DFT results

compound  system  functional  remark  result
amorphous In-Ga-Zn-O (In:Ga:Zn = 1:1:4)  O atom (bonded to 1 Ga and 3 Zn; 2.46 Å from the defect) at an O vacancy holding one H (charge -1; as H on metal; the missing O was bonded to 1 In and 3 Zn; nearest metals Zn at 1.6 Å, Zn at 1.8 Å, In at 2.0 Å, Zn at 2.1 Å and Zn at 3.5 Å)  LAK on r2SCAN geometries  such values missed their lab check; a learned potential made the glass; it may ionize in a larger cell; metals trap two of the electrons, and in HSE06 such forms are almost never as stable as charge +1  quadrupole coupling C_Q of ¹⁷O -3.52 MHz
clean wurtzite ZnO(10$\bar{1}$0) surface  reaction ZnCl2(PEt3)* + PEt3(g) → ZnCl2(PEt3)2* at a top Zn atom (originally bonded to 3 O), in-plane supercell area: 1.34 nm2  r2SCAN+rVV10  not checked against measurements; a state may be metastable  reaction energy of the ligand's uptake -1.35 eV
gas-phase reaction WHF4 → WF3 + HF  -  transition-state theory on ωB97M(2)//PBE0-D3(BJ)  not checked against measurements; the saddle lies below the separated products; the products need a change of spin  log10 of the high-pressure rate constant in s⁻¹ (200 °C) -8.1; log10 of the high-pressure rate constant in s⁻¹ (300 °C) -4.3; log10 of the high-pressure rate constant in s⁻¹ (400 °C) -1.6
dissociative attachment process e + FeOCl$_2$ → O + FeCl$_2$⁻ in the gas phase  -  CCSD(T)//ωB97X-D3(BJ)  not checked against measurements; some of this molecule's thresholds have a large triples correction  thermochemical threshold energy at 0 K 0.46 eV